Computed values

Ga1 In1 O4 Zn1 (space group R3m), substitutional Li on the Zn site (Li_{Zn}), modeled as ordered, charge state q = -1 / HSE06 (partly with r2SCAN force constants) + T-matrix (remark: not checked against measurements; the defect's scattering is probably a little low; a charged defect's resonance can depend on the cell's size; the real, disordered material conducts heat much less well) / f_res,min from the phonon scattering phase shifts, sharp or broad resonance: 4.9 THz
cubic AlP, substitutional Zn on the Al site (Zn_{Al}), in the q = -1 charge state / PBEsol (partly with r2SCAN force constants) + T-matrix (remark: not checked against measurements; the defect's scattering is probably a little low; a charged defect's resonance can depend on the cell's size) / f_res,min from the phonon scattering phase shifts, sharp or broad resonance: 2.9 THz
zinc-blende InP (space group F-43m), As on In's site, charge +1, 1 unpaired electron / r2SCAN + T-matrix (remark: not checked against measurements; the defect's scattering is probably a little low; a charged defect's resonance can depend on the cell's size; leaves out scattering by the defect's spin or reorientation) / f_res,min from the phonon scattering phase shifts, sharp or broad resonance: 2.9 THz
rock-salt MgO, substitutional Ca on the Mg site (Ca_{Mg}), charge state q = 0 / HSE06 (partly with r2SCAN force constants) + T-matrix (remark: not checked against measurements) / f_res,min from the phonon scattering phase shifts, sharp or broad resonance: 11 THz